Simulation summary

Ru(tmm)(CO)2 adsorbed on Al/Ru-terminated RuAl(110), tmm: trimethylenemethane by rev-vdW-DF2 => Bader charge on the adsorbate (net) -2.46 e, change in work function due to adsorption of one adsorbate per 1.01 nm² -0.31 eV, highest adsorbate normal-mode frequency (harmonic approximation) 3031 cm-1
CoAl (Pm-3m, no. 221), anti-site disordering, long-range order 0.91, with 1 for full order and 0 for random, initialized ferromagnetically, frozen ions, averaged over crystal directions by r2SCAN + Kubo-Greenwood on PBEsol geometries (remark: not checked against measurements; from only two cells; a cell was relaxed with other moments than it ended with; this functional tends to overestimate metals' moments) => single-spin-channel residual resistivity ρ_0 (spin parallel to the initial magnetisation) 130 μΩ cm, spin-resolved residual resistivity for spin opposite to the starting magnetization 600 μΩ cm
gallium zinc oxide (amorphous, 5 Ga per 1 Zn), H atom (neighbours Ga at 1.57 Å (which has 3 O); nearest O at 2.26 and 2.42 Å) at an O vacancy with one H 2.5 Å away (charge 0; as H on metal; the missing O was bonded to 2 Ga and 1 Zn; the metals nearest to the vacant site are Ga at 1.7 Å, Ga at 1.8 Å, Zn at 2.4 Å, Ga at 2.9 Å and Ga at 3.1 Å) by DFT (r2SCAN) (remark: a learned potential made the glass; this form is never the stable one in HSE06) => s-orbital spin population in the atom's PAW sphere 0.001 electrons
amorphous 10:1:1 indium-gallium-zinc oxide, O atom (bonded to 3 In and 1 Zn; 3.60 Å from the defect) at an O vacancy (charge 0; the missing O was bonded to 2 Ga and 1 Zn; nearest metals Ga at 1.5 Å, Ga at 1.7 Å, Zn at 2.1 Å, Ga at 3.2 Å and In at 3.5 Å) by LAK on r2SCAN geometries (remark: such values missed their lab check; a learned potential made the glass; it may ionize in a larger cell) => ¹⁷O QCC (C_Q) -1.34 MHz